r2SCAN with HSE06's shift gives glassy aluminum hafnium tantalum oxide (Hf/(Al+Hf+Ta) = 0.38, Ta/(Al+Hf+Ta) = 0.21) (remark: a learned potential made the glass) a calculated Eg (Tauc) of 5.03 eV and a n (λ = 633 nm) of 1.949.

r2SCAN with HSE06's shift predicts that glassy Se-S-Sb-Ge (35 at.% S, 15 at.% Sb and 14 at.% Ge, balance Se) (remark: a learned potential made the glass; this method failed a lab check: Tauc gap, between like materials) has a calculated Eg (Tauc) of 1.70 eV.

r2SCAN with HSE06's shift gives glassy Se-Te-P (13 at.% Te and 5 at.% P, balance Se) (remark: a learned potential made the glass; this method failed a lab check: Tauc gap, between like materials) a calculated Eg (Tauc) of 1.19 eV.

r2SCAN+rVV10 predicts that glassy SiTe (atomic ratio Si:Te = 20:80) (remark: a learned potential made the glass) has a density ρ of 4.913 g cm⁻³, a Young's modulus of elasticity of 17.7 GPa, a mean coordination number ⟨r⟩ of 2.50, an avg. bond length of 2.640 Å and a formation energy per atom of 0.0547 eV per atom.

r2SCAN+rVV10 predicts that glassy silicon aluminum oxide (Al/(Si+Al) = 0.3) (remark: a learned potential made the glass) has a density ρ of 2.410 g cm⁻³, a Young's modulus of elasticity of 78.0 GPa, a mean cation coordination number of 4.02, an avg. bond length of 1.657 Å and a formation energy per atom of -3.00 eV per atom.

a learned potential predicts that amorphous As24Ge11.5Ga10S54.5 has a density ρ of 3.210 g cm⁻³, an atomic number density of 38.07 atoms/nm³ and an average coordination of 2.726.

r2SCAN gives glassy silicon boron lithium aluminum oxide (B/(Si+B+Li+Al) = 0.22, Li/(Si+B+Li+Al) = 0.18, Al/(Si+B+Li+Al) = 0.1) (remark: a learned potential made the glass) a static relative permittivity εr of 4.65.

r2SCAN+rVV10 predicts that glassy SiAlON (34 at.% Si, 1.8 at.% Al, 51.4 at.% O and 12.8 at.% N) (remark: a learned potential made the glass) has a density ρ of 2.524 g cm⁻³, a Young's modulus of elasticity of 107 GPa, a mean cation coordination number of 4.01, an avg. bond length of 1.660 Å and a formation energy per atom of -2.52 eV per atom.

r2SCAN with HSE06's shift predicts that glassy Te-Se-P-Ge (35 at.% Se, 15 at.% P and 5 at.% Ge, balance Te) (remark: a learned potential made the glass; this method failed a lab check: Tauc gap, between like materials) has a calculated Eg (Tauc) of 0.835 eV.

r2SCAN predicts that melt-quenched amorphous Cu-Ta-P (20 at.% Ta and 5 at.% P, balance Cu) (remark: a learned potential made the glass) has a density ρ of 10.78 g cm⁻³, a mean coordination number ⟨r⟩ of 12.1, an avg. bond length of 2.634 Å and a formation energy per atom of 0.0632 eV per atom.

r2SCAN with HSE06's shift gives glassy SiAlBON (19 at.% Si, 14.4 at.% Al, 4.6 at.% B, 53.4 at.% O and 8.7 at.% N) (remark: a learned potential made the glass) a calculated Eg (Tauc) of 5.81 eV and a n (λ = 633 nm) of 1.623.

r2SCAN with HSE06's shift gives amorphous Sb41S40Te19 (remark: a learned potential made the glass; this method failed a lab check: Tauc gap, between like materials) a calculated Eg (Tauc) of 1.14 eV.